{"compound": "BiTa3N4O4", "space_group": "Cm", "method": "DFT-r2SCAN", "remark": "doubtful", "electron effective mass [mₑ]": 2.04}
{"compound": "TiCa3CAs2", "space_group": "P-6m2", "system": "1 GPa", "method": "DFT-PBE", "remark": "not the ground state", "lattice constant a [Å]": 3.782, "lattice constant c [Å]": 12.90, "ρ [g/cc]": 3.429, "mean nearest-neighbor separation [Å]": 2.614, "shortest center-to-vertex distance in the Ca coordination polyhedron [Å]": 2.648, "longest Ca bond length in the first coordination shell [Å]": 2.949}
{"compound": "cubic RbGeBr3", "space_group": "Pm-3m", "method": "WC", "remark": "doubtful: the gap is so narrow that the bands may be inverted", "electron effective mass [mₑ]": 0.06}
{"compound": "KTlCl2", "space_group": "P-3m1", "system": "on the lattice of KTlBr2", "method": "DFT-PBEsol", "remark": "doubtful", "hole eff. mass (directional harmonic avg.) [mₑ]": 1.598}